Simulation summary

## alpha-GaN, Mn-vacancy pair ($\mathrm{Mn_{Ga}}$–$\mathrm{V_{Ga}}$), charge 0, spin 5/2, about Cs symmetry, nucleus: Ga with 4 N at 1.93 to 1.95 Å, 3.16 Å from the atom with the most spin, mean of 2 alike
PBEsol on HSE06 geometries results
remark: may be spin-contaminated; not a gapped ground state in this method; the isotropic part lacks core polarization
isotropic hyperfine parameter a(⁶⁹Ga): 31.7 MHz
⁶⁹Ga anisotropic hyperfine parameter b (A∥ = a + 2b): 1.84 MHz